At the PBEsol on HSE06 geometries level, Mn on Ga's site next to a vacancy of N in wurtzite GaN (P63mc) (charge +1, spin 2, about Cs symmetry, nucleus: Ga with 3 N at 1.93 to 1.95 Å, 3.26 Å from the atom with the most spin, mean of 2 alike) (remark: the isotropic part lacks core polarization) shows a ⁶⁹Ga isotropic hyperfine coupling of 22.2 MHz and an anisotropic part (A∥ − a_iso)/2 of the ⁶⁹Ga hyperfine interaction of 1.85 MHz.